DFT results

- AlGaCu2Te4 (space group I-4, #82), electron transport: r2SCAN + SOC (remark: The undoped crystal's own electrons and holes change the coefficient by 10 μV/K or more up to 10¹⁸ per cm³ at 900 K, and the second set's often at heavier doping and lower temperature too. Those values hang on the gap, and on giving electrons and holes the same relaxation time. r2SCAN usually makes a gap too narrow. HSE06 gives these bands a gap of 1.39 eV) Seebeck coefficient α for a doping density of 1e+18/cm³ at 600 K -509 μV K⁻¹, Seebeck coefficient α for a doping density of 1e+19/cm³ at 600 K -316 μV K⁻¹, Seebeck coefficient α for a doping density of 1e+20/cm³ at 600 K -158 μV K⁻¹, Seebeck coefficient α for a doping density of 1e+21/cm³ at 600 K -67 μV K⁻¹
- CaSiTeO6 (space group P312, #149), electron transport: r2SCAN + SOC Seebeck coefficient α for a doping density of 1e+18/cm³ at 600 K -517 μV K⁻¹, Seebeck coefficient α for a doping density of 1e+19/cm³ at 600 K -321 μV K⁻¹, Seebeck coefficient α for a doping density of 1e+20/cm³ at 600 K -143 μV K⁻¹, Seebeck coefficient α for a doping density of 1e+21/cm³ at 600 K -40 μV K⁻¹
- tetragonal WO3 (space group P4/nmm, #129), electron transport: r2SCAN + SOC (remark: The undoped crystal's own electrons and holes change the coefficient by 10 μV/K or more up to 10¹⁸ per cm³ at 900 K, and the second set's often at heavier doping and lower temperature too. Those values hang on the gap, and on giving electrons and holes the same relaxation time. r2SCAN usually makes a gap too narrow. HSE06 gives these bands a gap of 1.70 eV) Seebeck coefficient α for a doping density of 1e+18/cm³ at 600 K -567 μV K⁻¹, Seebeck coefficient α for a doping density of 1e+19/cm³ at 600 K -369 μV K⁻¹, Seebeck coefficient α for a doping density of 1e+20/cm³ at 600 K -174 μV K⁻¹, Seebeck coefficient α for a doping density of 1e+21/cm³ at 600 K -30 μV K⁻¹
- Rb3As (space group P63/mmc, #194), holes in the valence band: HSE06 + SOC Seebeck coefficient α for a doping density of 1e+18/cm³ at 600 K -259 μV K⁻¹, Seebeck coefficient α for a doping density of 1e+19/cm³ at 600 K 134 μV K⁻¹, Seebeck coefficient α for a doping density of 1e+20/cm³ at 600 K 375 μV K⁻¹, Seebeck coefficient α for a doping density of 1e+21/cm³ at 600 K 188 μV K⁻¹
- W3Se2S4 (space group P3m1, #156), electron transport: HSE06 + SOC Seebeck coefficient α for a doping density of 1e+18/cm³ at 600 K -587 μV K⁻¹, Seebeck coefficient α for a doping density of 1e+19/cm³ at 600 K -389 μV K⁻¹, Seebeck coefficient α for a doping density of 1e+20/cm³ at 600 K -196 μV K⁻¹, Seebeck coefficient α for a doping density of 1e+21/cm³ at 600 K -77 μV K⁻¹
- MgCdSe2 (space group P-4m2), electrons: r2SCAN + SOC Seebeck coefficient α for a doping density of 1e+18/cm³ at 600 K -360 μV K⁻¹, Seebeck coefficient α for a doping density of 1e+19/cm³ at 600 K -175 μV K⁻¹, Seebeck coefficient α for a doping density of 1e+20/cm³ at 600 K -55 μV K⁻¹
- InAgSeS (space group I212121, #24), holes in the valence band: HSE06 + SOC Seebeck coefficient α for a doping density of 1e+18/cm³ at 600 K 623 μV K⁻¹, Seebeck coefficient α for a doping density of 1e+19/cm³ at 600 K 427 μV K⁻¹, Seebeck coefficient α for a doping density of 1e+20/cm³ at 600 K 247 μV K⁻¹, Seebeck coefficient α for a doping density of 1e+21/cm³ at 600 K 114 μV K⁻¹
- rhombohedral NbNaO3 (space group R3c, #161), holes in the valence band: r2SCAN + SOC Seebeck coefficient α for a doping density of 1e+18/cm³ at 600 K 875 μV K⁻¹, Seebeck coefficient α for a doping density of 1e+19/cm³ at 600 K 677 μV K⁻¹, Seebeck coefficient α for a doping density of 1e+20/cm³ at 600 K 478 μV K⁻¹, Seebeck coefficient α for a doping density of 1e+21/cm³ at 600 K 279 μV K⁻¹
- Zn2GeSiAs4 (space group I-4), holes: r2SCAN + SOC (remark: The undoped crystal's own electrons and holes change the coefficient by 10 μV/K or more up to 10¹⁸ per cm³ at 900 K, and the second set's often at heavier doping and lower temperature too. Those values hang on the gap, and on giving electrons and holes the same relaxation time. r2SCAN usually makes a gap too narrow. HSE06 gives these bands a gap of 1.34 eV) Seebeck coefficient α for a doping density of 1e+18/cm³ at 600 K 560 μV K⁻¹, Seebeck coefficient α for a doping density of 1e+19/cm³ at 600 K 365 μV K⁻¹, Seebeck coefficient α for a doping density of 1e+20/cm³ at 600 K 193 μV K⁻¹, Seebeck coefficient α for a doping density of 1e+21/cm³ at 600 K 79 μV K⁻¹
- ordered InAs0.25P0.75 (space group Amm2, #38), electron transport: HSE06 + SOC Seebeck coefficient α for a doping density of 1e+18/cm³ at 600 K -257 μV K⁻¹, Seebeck coefficient α for a doping density of 1e+19/cm³ at 600 K -101 μV K⁻¹
- Al2Ba3P4 (space group C2/c, #15), holes in the valence band: HSE06 + SOC Seebeck coefficient α for a doping density of 1e+18/cm³ at 600 K 593 μV K⁻¹, Seebeck coefficient α for a doping density of 1e+19/cm³ at 600 K 396 μV K⁻¹, Seebeck coefficient α for a doping density of 1e+20/cm³ at 600 K 212 μV K⁻¹, Seebeck coefficient α for a doping density of 1e+21/cm³ at 600 K 84 μV K⁻¹
- Bi2Te2Se (space group P21/m, #11), holes in the valence band: HSE06 + SOC Seebeck coefficient α for a doping density of 1e+18/cm³ at 600 K -136 μV K⁻¹, Seebeck coefficient α for a doping density of 1e+19/cm³ at 600 K -75 μV K⁻¹, Seebeck coefficient α for a doping density of 1e+20/cm³ at 600 K 215 μV K⁻¹, Seebeck coefficient α for a doping density of 1e+21/cm³ at 600 K 84 μV K⁻¹
- aragonite-type LaBO3, holes in the valence band: HSE06 + SOC Seebeck coefficient α for a doping density of 1e+18/cm³ at 600 K 766 μV K⁻¹, Seebeck coefficient α for a doping density of 1e+19/cm³ at 600 K 568 μV K⁻¹, Seebeck coefficient α for a doping density of 1e+20/cm³ at 600 K 369 μV K⁻¹, Seebeck coefficient α for a doping density of 1e+21/cm³ at 600 K 170 μV K⁻¹
- SrCl2·2H2O (space group C2/c, #15), electron transport: r2SCAN + SOC Seebeck coefficient α for a doping density of 1e+18/cm³ at 600 K -468 μV K⁻¹, Seebeck coefficient α for a doping density of 1e+19/cm³ at 600 K -274 μV K⁻¹, Seebeck coefficient α for a doping density of 1e+20/cm³ at 600 K -106 μV K⁻¹
- Cs2SiAs2 (space group Ibam, #72), electron transport: r2SCAN + SOC Seebeck coefficient α for a doping density of 1e+18/cm³ at 600 K -718 μV K⁻¹, Seebeck coefficient α for a doping density of 1e+19/cm³ at 600 K -520 μV K⁻¹, Seebeck coefficient α for a doping density of 1e+20/cm³ at 600 K -322 μV K⁻¹, Seebeck coefficient α for a doping density of 1e+21/cm³ at 600 K -131 μV K⁻¹
- grossite (Al4CaO7), holes in the valence band: HSE06 + SOC (remark: The holes are so heavy that they may hop rather than move in bands, which the calculation assumes) Seebeck coefficient α for a doping density of 1e+18/cm³ at 600 K 805 μV K⁻¹, Seebeck coefficient α for a doping density of 1e+19/cm³ at 600 K 607 μV K⁻¹, Seebeck coefficient α for a doping density of 1e+20/cm³ at 600 K 408 μV K⁻¹, Seebeck coefficient α for a doping density of 1e+21/cm³ at 600 K 210 μV K⁻¹